| Formula | System | Method | Remark | Shortest distance from the molecule's C to the surface's Hf [Å] | Q_Bader(adsorbate) [e] |
|---|---|---|---|---|---|
| amorphous HfO2 with 6.7 OH per nm² | bis(2,4-dimethylpentadienyl)ruthenium adsorbed, 1.19 nm² cell | r2SCAN+rVV10 | one patch of a glass that a learned potential made | 3.06 | 0.03 |